[r2SCAN meta-GGA] HfTa2B4(112) surface (Immm): surface energy γ = 3.2 J/m2